Simulation summary

crystal & space group & case & method & remark & result \\
\hline
Ni5Si & Pmmn & - & r²SCAN & - & E$_{form}$ -0.25 eV per atom \\
Cu$_7$Al & R$\bar{3}$m & (11$\bar{2}$0) slab, thickness t = 6.4 Å & LDA & doubtful: it includes the strain energy of another functional's geometry & γ$_{surf}$ 1.76 J m-2 \\
Ta4NbVN6 & P-6 & neutral V-on-Ta antisite (site 3 of 3), 36-atom cell, from the pure elements & HSE06 & doubtful: it includes the strain energy of another functional's geometry & E$_f$ 1.03 eV \\
Fe$_3$Al$_2$ & Fdd2 & (100) slab, thickness t = 6.4 Å & r²SCAN & - & theoretical band gap 0.00 eV \\
Sc$_2$Rh$_4$ZnSn & R$\bar{3}$m & - & GGA-PBEsol & without LO-TO splitting & top zone-centre optical mode 261 1/cm \\
LaAg$_2$Sn & P6$_3$/mmc & (11$\bar{2}$0) slab, thickness t = 11.9 Å & r²SCAN & - & E$_{vac}$ − E$_F$ 3.71 eV \\
Ca$_2$AsH & P4/nmm & (001) slab, thickness t = 8.1 Å & MACE-MPA-0 (machine-learned potential) & - & γ$_{surf}$ 0.66 J m-2 \\
SrRu2O6 & P-31m & C substituting for O, 5.56% C & r²SCAN & doubtful & net μ$_{spin}$ per cell 8 Bohr magnetons; largest local spin magnetic moment μ$_{spin}$ 1.666 Bohr magnetons \\